Simulation summary

| formula | symmetry | method | remark | ω_max(Γ) [cm-1] |
|---|---|---|---|---|
| V2Se3 | #8 | DFT (r2SCAN) | without LO-TO splitting | 351 |